Calculated properties

According to r2SCAN, the neutral O interstitial in tetragonal RbNaSe (P4/nmm) (24 atoms/cell) has a maximum host-atom displacement of 0.347 Å.
At the r2SCAN level, the neutral He interstitial in tetragonal La14AlSn (P4/mmm) (32 atoms/cell) shows a maximum host-atom displacement of 0.194 Å.
According to r2SCAN, the neutral B interstitial in orthorhombic Ni5Si (Pmmn) (24 atoms/cell) has a maximum host-atom displacement of 0.118 Å.
At the r2SCAN level, a neutral Si self-interstitial in cubic U4Re7Si6 (Im-3m) (34 atoms/cell) shows a maximum host-atom displacement of 0.382 Å.
According to r2SCAN, a neutral Li interstitial in CsLiHgF6 (P312) (27-atom cell) has a maximum host-atom displacement of 0.338 Å.
According to r2SCAN, a neutral Cu interstitial in Ga2AlBAs4 (Cm) (48-atom cell) has a maximum host-atom displacement of 0.676 Å.
At the HSE06 level, a neutral S self-interstitial in hexagonal La3CdAlS7 (P63) (24 atoms/cell) shows a maximum host-atom displacement of 0.578 Å.
At the PBEsol level, a neutral In self-interstitial in monoclinic KIn5S8 (C2/m) (28 atoms/cell) shows a maximum host-atom displacement of 1.388 Å.
According to r2SCAN, a neutral Ba self-interstitial in tetragonal Ba3TaSn2O9 (P4/mmm) (30 atoms/cell) has a maximum host-atom displacement of 0.633 Å.
According to r2SCAN, a neutral Se self-interstitial in trigonal RbAg3Se2 (P-3m1) (36 atoms/cell) has a maximum host-atom displacement of 0.193 Å.
According to r2SCAN, a neutral Al self-interstitial in trigonal Sc3In3Al2N8 (P3m1) (32 atoms/cell) has a maximum host-atom displacement of 1.294 Å.
According to HSE06, the neutral O interstitial in monoclinic In2AlP2As (Cm) (36 atoms/cell) has a maximum host-atom displacement of 0.476 Å.
At the r2SCAN level, a neutral Si vacancy (site 4 of 12) in GeSi12C3 (P1) (32-atom cell) shows a maximum host-atom displacement of 2.076 Å.
According to r2SCAN, a neutral Se self-interstitial in monoclinic BeZnSe2 (Cm) (32 atoms/cell) has a maximum host-atom displacement of 1.120 Å.
At the r2SCAN level, the neutral He interstitial in orthorhombic KNa2P (Pmmn) (32 atoms/cell) shows a maximum host-atom displacement of 0.121 Å.
According to r2SCAN, a neutral O interstitial in Rb2TiBr6 (Fm-3m) (36-atom cell) has a maximum host-atom displacement of 1.518 Å.
According to r2SCAN, a neutral F self-interstitial in monoclinic SrTiF5 (C2/c) (28 atoms/cell) has a maximum host-atom displacement of 1.267 Å.
At the r2SCAN level, a neutral As interstitial in InGa5As5Sb (Pm) (24-atom cell) shows a maximum host-atom displacement of 1.371 Å.
At the r2SCAN level, a neutral F interstitial in SrCu3O4 (Pm-3n) (32-atom cell) shows a maximum host-atom displacement of 0.411 Å.
At the HSE06 level, a neutral O self-interstitial in rhombohedral Ca2BiTaO6 (R-3) (30 atoms/cell) (remark: doubtful: the cells may differ in a second way, such as a distortion that only some of them made, so their differences needn't come from the stated change) shows a maximum host-atom displacement of 0.832 Å.
According to r2SCAN, a neutral F self-interstitial in rhombohedral ZnNbF6 (R-3) (32 atoms/cell) has a maximum host-atom displacement of 1.469 Å.
According to r2SCAN, the neutral H interstitial in monoclinic YC (C2/m) (24 atoms/cell) has a maximum host-atom displacement of 0.096 Å.
At the r2SCAN level, the neutral H interstitial in tetragonal YCu6Ge2 (P4/mmm) (36 atoms/cell) shows a maximum host-atom displacement of 0.092 Å.
At the r2SCAN level, a neutral Li interstitial in HfWTi2O8 (C2/m) (36-atom cell) shows a maximum host-atom displacement of 0.157 Å.